When the Bi_In (q = 0) defect in InBiF6 (#148) (32 atoms/cell) is calculated with hybrid DFT (HSE06), the computed largest gap near EF is 5.154 eV and the computed HOMO-LUMO gap is 5.154 eV.

When the Va_Cd (q = 0) defect (site 3 of 3) in Zn2Cd3S4Te (#44) (30 atoms/cell) is calculated with r²SCAN+D4, the computed largest gap near EF is 1.607 eV and the computed HOMO-LUMO gap is 0.000 eV.